Simulation summary

formula  system  functional  remark  result
bare TiSi₂ (C54) (001)  inhibitor layer of butylphosphonic acid (bound by BuPO3H2 → PC4H10O3* + H*), 1.57 nm² of surface per supercell  optB88-vdW//r2SCAN+rVV10  r2SCAN+rVV10 missed its lab check on layers' densities and losses; sensitive to the site; the slab has a lower form  saturation coverage (until sites run out or further molecules gain over 1.7 eV less than the first) 3.8 molecules per nm²
gaseous SnCl4(PMe3)  -  PBE0-D3(BJ)  -  shortest Sn-Cl distance (centre to ligand) 2.335 Å; longest Sn-Cl distance (centre to ligand) 2.368 Å; Sn-P distance (centre to ligand) 2.616 Å; intrinsic atomic orbital charge on the central Sn 1.15 e; Bader charge on the central Sn 2.00 e